First-principles data

Task: estimate the DD-PBE0 on HSE06 geometries result for magnesium on the hafnium site adjacent to yttrium on the hafnium site (Mg(Hf)–Y(Hf)) in monoclinic hafnium oxide (charge 0, spin 1/2, about C1 symmetry, nucleus: O with 3 Hf at 2.06 to 2.12 Å, 2.56 Å from the atom with the most spin).
Answer: a_iso(¹⁷O) -8.35 MHz, ¹⁷O anisotropic hfi parameter (A∥ − a)/2 -8.47 MHz, ¹⁷O quadrupolar coupling constant CQ -0.93 MHz and atomic spin population (Voronoi partitioning) 0.047 electrons